bare Cu(111) vs. a-SiO2 (4.1 OH/nm²), initial uptake of MoCl5 after the inhibitor butylphosphonic acid (100 Pa; a full layer wherever it stays), precursor at 10 Pa by transition-state theory on rev-vdW-DF2//r2SCAN+rVV10 (no better than guessing on published processes) (remark: this method missed its lab check on sticking probabilities; first steps on ideal surfaces, not a film's selectivity; one patch of a glass that a learned potential made; the limits are for a further step that takes 1 s or no time; the slab has a lower form; this approach missed its lab check on selectivity; uptake on Cu(111) is rough; uptake on SiO2 is rough) => lower bound on the base-10 logarithm of the uptake rate on Cu(111) relative to SiO2 at 250 °C -28.3, lower bound on the base-10 logarithm of the uptake rate on Cu(111) relative to SiO2 at 400 °C -22.3, upper limit of the log10 uptake-rate ratio Cu(111)/SiO2 at 250 °C -25.0, upper limit of the log10 uptake-rate ratio Cu(111)/SiO2 at 400 °C -19.4